| crystal | case | method | remark | calculated Ē(lowest majority-spin Mn d gap level) − E_VBM [eV] | calculated bottom of the lowest majority-spin Mn d level in the gap (above the valence band edge) [eV] | calculated upper bound of the lowest majority-spin Mn d level within the band gap, measured from the VBM [eV] | filling of the lowest majority-spin Mn d level in the gap [%] | share on Mn of the lowest majority-spin Mn d level in the gap [%] |
|---|---|---|---|---|---|---|---|---|
| InGaZnO4 (R3m) containing 1.4×10²¹ cm⁻³ of Mn_Zn defects (11.1% of Zn sites) | crystal with Ga and Zn in separate layers, periodic array of neutral dopants, at the undoped r2SCAN lattice, no spin-orbit coupling | HSE06 on r2SCAN geometries | not checked against measurements; the valence band edge is ill-defined | 0.19 | 0.16 | 0.22 | 100 | 56 |